Calculations on ordered Cs₀.₅Rb₀.₅HBr₂ (space group I422) with DFT (PBEsol) yield a static permittivity of 7.5.

With DFT (PBEsol), we obtain for CaScZn₄ (space group Pmmm) (under biaxial strain of -1% in the (001) plane) a density of states within about 0.2 eV of the Fermi level of 0.567 states/eV per atom, an energy relative to the unstrained cell of 1.534 meV/atom and a mean in-plane stress, positive in tension of -1.347 GPa.

Calculations on TiZrSb (space group I4/mmm) with DFT-LDA yield a density of states within about 0.4 eV of the Fermi level of 0.960 states/eV per atom.

With HSE06 hybrid DFT, we obtain for KPt2P2 (space group I4/mmm) a computed band gap of 0.00 eV.